TiAl3 (No. 139), vacancy-assisted Fe migration, substituting for Al, as a complex with a vacant Al site by RPBE on r2SCAN geometries (remark: the same calculation in r2SCAN missed its lab check; an upper bound) => activation energy of diffusion at a fixed vacancy concentration 0.72 eV
Si, divacancy, charge +1, spin 1/2, about C2h symmetry, nucleus: Si with 4 Si at 2.34 to 2.38 Å, 3.86 Å from the atom with the most spin, mean of 4 alike by DD-PBE0 on HSE06 geometries (remark: the ground state is unsure; not the lowest state that a search found) => net spin on the atom (in its Voronoi cell) 0.016 electrons